Within r²SCAN, Sr₂Sb₂O₅ (Pnma) is found to have a 5s orbital population per Sb atom (occupied states) of 1.4, a centroid of the occupied Sb 5s PDOS (E_VBM = 0) of -6.43 eV, a 5p orbital population per Sb atom (occupied states) of 1.7, a centroid of the occupied Sb 5p PDOS (E_VBM = 0) of -3.51 eV, a 2p orbital population per O atom (occupied states) of 5.1 and a centroid of the occupied O 2p PDOS (E_VBM = 0) of -2.64 eV.

Within r²SCAN, Ca2Cu2Ge (C2/c) is found to have a 3d orbital population per Cu atom (occupied states) of 9.8, a centroid of the occupied Cu 3d PDOS (E_F = 0) of -3.32 eV, a 4s orbital population per Ge atom (occupied states) of 1.7, a centroid of the occupied Ge 4s PDOS (E_F = 0) of -8.69 eV, a 4p orbital population per Ge atom (occupied states) of 4.1 and a centroid of the occupied Ge 4p PDOS (E_F = 0) of -2.63 eV.

Within r2SCAN+rVV10, BiIn₄Te₃ (I4/mmm) is found to have a 6s orbital population per Bi atom (occupied states) of 1.7, a centroid of the occupied Bi 6s PDOS (E_F = 0) of -10.83 eV, a 6p orbital population per Bi atom (occupied states) of 3.3, a centroid of the occupied Bi 6p PDOS (E_F = 0) of -2.65 eV, a 5s orbital population per In atom (occupied states) of 1.4 and a centroid of the occupied In 5s PDOS (E_F = 0) of -4.92 eV.

Within r²SCAN, La₂NiRh₃ (R-3m) is found to have a 5d orbital population per La atom (occupied states) of 2.3, a centroid of the occupied La 5d PDOS (E_F = 0) of -2.76 eV, a 4f orbital population per La atom (occupied states) of 0.3, a centroid of the occupied La 4f PDOS (E_F = 0) of -1.92 eV, a 3d orbital population per Ni atom (occupied states) of 8.8 and a centroid of the occupied Ni 3d PDOS (E_F = 0) of -1.68 eV.

Within r2SCAN+U, Cu₂NpIrO₈ (Cmmm) is found to have a 5d orbital population per Ir atom (occupied states) of 6.1, a centroid of the occupied Ir 5d PDOS (E_VBM = 0) of -5.00 eV, a 2p orbital population per O atom (occupied states) of 4.7 and a centroid of the occupied O 2p PDOS (E_VBM = 0) of -3.52 eV.

La₄Zn₇Ge₆ (C2/m) was studied in r²SCAN, where its 5d orbital population per La atom (occupied states) equals 2.4, its centroid of the occupied La 5d PDOS (E_F = 0) equals -2.61 eV, its 4f orbital population per La atom (occupied states) equals 0.2, its centroid of the occupied La 4f PDOS (E_F = 0) equals -1.77 eV, its 3d orbital population per Zn atom (occupied states) equals 9.9 and its centroid of the occupied Zn 3d PDOS (E_F = 0) equals -7.66 eV.

Mn₄Co₂GeSi (P-4m2) was studied in r²SCAN, where its 4p orbital population per Ge atom (occupied states) equals 3.4, its centroid of the occupied Ge 4p PDOS (E_F = 0) equals -4.59 eV, its 3p orbital population per Si atom (occupied states) equals 3.3 and its centroid of the occupied Si 3p PDOS (E_F = 0) equals -4.64 eV.

BiVO4 (Pnna) was studied in r²SCAN, where its 2p orbital population per O atom (occupied states) equals 4.8 and its centroid of the occupied O 2p PDOS (E_VBM = 0) equals -2.61 eV.

Within r2SCAN+rVV10, SiSb (C2/m) is found to have a 3p orbital population per Si atom (occupied states) of 2.7, a centroid of the occupied Si 3p PDOS (E_VBM = 0) of -4.06 eV, a 5s orbital population per Sb atom (occupied states) of 1.7, a centroid of the occupied Sb 5s PDOS (E_VBM = 0) of -9.11 eV, a 5p orbital population per Sb atom (occupied states) of 3.2 and a centroid of the occupied Sb 5p PDOS (E_VBM = 0) of -3.07 eV.

RbAuC2 (P4/mmm) was studied in r²SCAN, where its 4p orbital population per Rb atom (occupied states) equals 6.0, its centroid of the occupied Rb 4p PDOS (E_VBM = 0) equals -10.08 eV, its 5d orbital population per Au atom (occupied states) equals 9.5, its centroid of the occupied Au 5d PDOS (E_VBM = 0) equals -2.85 eV, its 2p orbital population per C atom (occupied states) equals 3.3 and its centroid of the occupied C 2p PDOS (E_VBM = 0) equals -2.94 eV.

Within r²SCAN, PtPb₂ (I4/mcm) is found to have a 5d orbital population per Pt atom (occupied states) of 9.1, a centroid of the occupied Pt 5d PDOS (E_F = 0) of -2.99 eV, a 6s orbital population per Pb atom (occupied states) of 1.8, a centroid of the occupied Pb 6s PDOS (E_F = 0) of -8.17 eV, a 6p orbital population per Pb atom (occupied states) of 2.2 and a centroid of the occupied Pb 6p PDOS (E_F = 0) of -3.33 eV.

NaSrMnH₆ (F-43m) was studied in r²SCAN, where its 3d orbital population per Mn atom (occupied states) equals 5.8, its centroid of the occupied Mn 3d PDOS (E_VBM = 0) equals -2.61 eV, its 1s orbital population per H atom (occupied states) equals 1.4 and its centroid of the occupied H 1s PDOS (E_VBM = 0) equals -3.88 eV.

Ba2RhPdGe (P4/nmm) was studied in r²SCAN, where its 4s orbital population per Ge atom (occupied states) equals 1.6, its centroid of the occupied Ge 4s PDOS (E_F = 0) equals -8.92 eV, its 4p orbital population per Ge atom (occupied states) equals 3.1 and its centroid of the occupied Ge 4p PDOS (E_F = 0) equals -3.00 eV.

Within r²SCAN, CuHg₂InS₄ (Pmn2₁) is found to have a 3d orbital population per Cu atom (occupied states) of 9.7, a centroid of the occupied Cu 3d PDOS (E_F = 0) of -1.54 eV, a 5d orbital population per Hg atom (occupied states) of 10, a centroid of the occupied Hg 5d PDOS (E_F = 0) of -7.05 eV, a 5s orbital population per In atom (occupied states) of 1.0 and a centroid of the occupied In 5s PDOS (E_F = 0) of -7.25 eV.

Within r2SCAN+U, TlCu(SeO4)(OH) (P21/m) is found to have a 6s orbital population per Tl atom (occupied states) of 1.9, a centroid of the occupied Tl 6s PDOS (E_VBM = 0) of -2.33 eV, a 6p orbital population per Tl atom (occupied states) of 0.5, a centroid of the occupied Tl 6p PDOS (E_VBM = 0) of -2.97 eV, a 3d orbital population per Cu atom (occupied states) of 9.2 and a centroid of the occupied Cu 3d PDOS (E_VBM = 0) of -3.08 eV.

Within r2SCAN+rVV10, Cs₂CdPdCl₆ (I4/mmm) is found to have a 5p orbital population per Cs atom (occupied states) of 6.0, a centroid of the occupied Cs 5p PDOS (E_VBM = 0) of -7.16 eV, a 4d orbital population per Cd atom (occupied states) of 10, a centroid of the occupied Cd 4d PDOS (E_VBM = 0) of -8.18 eV, a 4d orbital population per Pd atom (occupied states) of 8.8 and a centroid of the occupied Pd 4d PDOS (E_VBM = 0) of -1.97 eV.

Within r²SCAN, CoRuZnGa (I-4m2) is found to have a 3d orbital population per Co atom (occupied states) of 7.8, a centroid of the occupied Co 3d PDOS (E_F = 0) of -2.36 eV, a 4d orbital population per Ru atom (occupied states) of 7.8, a centroid of the occupied Ru 4d PDOS (E_F = 0) of -2.08 eV, a 3d orbital population per Zn atom (occupied states) of 9.9 and a centroid of the occupied Zn 3d PDOS (E_F = 0) of -7.34 eV.

Within r2SCAN+rVV10, C₁₀H₂₆Cl₂N₆NiO₈ (P-1) is found to have a 2p orbital population per N atom (occupied states) of 3.5, a centroid of the occupied N 2p PDOS (E_VBM = 0) of -5.00 eV, a 1s orbital population per H atom (occupied states) of 0.5, a centroid of the occupied H 1s PDOS (E_VBM = 0) of -6.73 eV, a 3d orbital population per Ni atom (occupied states) of 8.2 and a centroid of the occupied Ni 3d PDOS (E_VBM = 0) of -0.98 eV.

K₃Bi₃TiS₈ (R-3m) was studied in r2SCAN+rVV10, where its 3p orbital population per K atom (occupied states) equals 6.0, its centroid of the occupied K 3p PDOS (E_VBM = 0) equals -13.30 eV, its 6s orbital population per Bi atom (occupied states) equals 2.0, its centroid of the occupied Bi 6s PDOS (E_VBM = 0) equals -9.76 eV, its 6p orbital population per Bi atom (occupied states) equals 2.1 and its 3d orbital population per Ti atom (occupied states) equals 2.5.

PdTe₂ (Pnnm) was studied in r2SCAN+rVV10, where its 4d orbital population per Pd atom (occupied states) equals 9.2, its centroid of the occupied Pd 4d PDOS (E_F = 0) equals -3.64 eV, its 5s orbital population per Te atom (occupied states) equals 1.9, its centroid of the occupied Te 5s PDOS (E_F = 0) equals -12.03 eV, its 5p orbital population per Te atom (occupied states) equals 4.1 and its centroid of the occupied Te 5p PDOS (E_F = 0) equals -3.92 eV.

Cs₂CuZnCl₆ (I4/mmm) was studied in r2SCAN+U+rVV10, where its 5p orbital population per Cs atom (occupied states) equals 6.0, its centroid of the occupied Cs 5p PDOS (E_VBM = 0) equals -5.93 eV, its 3d orbital population per Cu atom (occupied states) equals 9.4, its centroid of the occupied Cu 3d PDOS (E_VBM = 0) equals -3.27 eV, its 3d orbital population per Zn atom (occupied states) equals 10 and its centroid of the occupied Zn 3d PDOS (E_VBM = 0) equals -5.60 eV.

Within r2SCAN+rVV10, Tl₆Br₃ClF₂ (C2/m) is found to have a 3p orbital population per Cl atom (occupied states) of 5.4, a centroid of the occupied Cl 3p PDOS (E_VBM = 0) of -2.68 eV, a 2p orbital population per F atom (occupied states) of 5.6 and a centroid of the occupied F 2p PDOS (E_VBM = 0) of -3.27 eV.

Within r²SCAN, TiVAs₂ (P-3m1) is found to have a 3d orbital population per Ti atom (occupied states) of 2.9, a centroid of the occupied Ti 3d PDOS (E_F = 0) of -2.40 eV, a 3d orbital population per V atom (occupied states) of 3.9, a centroid of the occupied V 3d PDOS (E_F = 0) of -1.77 eV, a 4s orbital population per As atom (occupied states) of 1.6 and a centroid of the occupied As 4s PDOS (E_F = 0) of -11.35 eV.

Ag₂WTe₄O₁₂ (C2/c) was studied in r²SCAN, where its 4d orbital population per Ag atom (occupied states) equals 9.9, its centroid of the occupied Ag 4d PDOS (E_VBM = 0) equals -1.12 eV, its 5d orbital population per W atom (occupied states) equals 3.1, its centroid of the occupied W 5d PDOS (E_VBM = 0) equals -4.87 eV, its 5s orbital population per Te atom (occupied states) equals 1.4 and its centroid of the occupied Te 5s PDOS (E_VBM = 0) equals -8.53 eV.